| Formula | Symmetry | Case | Theory | Remark | Result | lab value |
|---|---|---|---|---|---|---|
| NiGaSi2O6 | R3 | - | vdW-DF2 | - | V/N 10.1 Å³ per atom | - |
| In2SnSe | I-42d | (110) surface plane, film thickness 6.7 Å | WC | - | calculated Eg 0.16 eV | - |
| ordered Hf0.25Zr0.75CoZn | Cm | - | DFT (PBEsol) | - | V/N 14.8 Å³ per atom | - |
| Ti2VSi2Ge | Cmmm | - | HSE06 hybrid DFT | - | bulk elastic modulus 147 GPa | - |
| silver gallium telluride (AgGaTe2) | I-42d | - | DD-PBE0 | - | calculated largest Eg near the Fermi energy 0.885 eV; calculated gap between the highest occupied and lowest unoccupied levels 0.885 eV | band gap 1.31 eV (chalcopyrite, 300 K, direct) |
| Sc5Al3Ir4Co2Ni2 | Pm | - | DFT (PBEsol) | - | formation energy -0.75 eV per atom | - |
| cesium tribromide (CsBr3) | Pnma | (010) surface plane, film thickness 13.1 Å | HSE06 hybrid DFT | - | VBM depth below vacuum 6.89 eV | - |
| Cu3Zn | Pm-3m | (111) surface plane, film thickness 6.3 Å | DFT (PBEsol) | doubtful: the k-mesh, or the interpolation on it, may be too coarse | DOS near EF (about ±0.2 eV) 0.380 states/eV per atom | - |
| MgLaSi2 | I41/amd | (110) surface plane, film thickness 6.0 Å | r2SCAN+SOC | - | DOS near EF (about ±0.2 eV) 0.493 states/eV per atom | - |
| Mg2AgInS4 | Cm | - | HSEsol | - | calculated smallest direct gap 1.646 eV | - |
| SrPd2Si2 | I4/mmm | - | BLYP | - | calculated Eg 0.00 eV | - |
| Cu2AsO4 | I41/amd | neutral Cu-on-As antisite, 28-atom cell | DFT (PBEsol) | - | DOS near EF (about ±0.4 eV) 0.440 states/eV per atom; near-EF spin polarization -16.79 %; net μ_spin per cell 6.766 μ_B; largest on-site spin moment 0.549 μ_B | - |
| Au3Ag2In | P2/m | (001) surface plane, film thickness 12.8 Å | DFT (PBEsol) | doubtful: the k-mesh, or the interpolation on it, may be too coarse | DOS near EF (about ±0.2 eV) 0.261 states/eV per atom | - |
| NiGa2Al | Cmcm | - | PET-OMat-S (machine-learned potential) | - | frequency of the lowest Γ-point optical mode (negative values denote imaginary frequencies) 91.05 cm⁻¹ | - |
| Cs2SnHgBr6 | R-3 | (10-10) surface plane, film thickness 9.2 Å | HSE06 hybrid DFT | doubtful: the cells may differ in a second way, such as a distortion that only some of them made, so their differences needn't come from the stated change | calculated Eg 3.05 eV | - |
| MnCo2Si | P4/mmm | Sb substituting for Si, 1 in 8 | DFT (PBEsol) | - | substitutional energy 2.08 eV | - |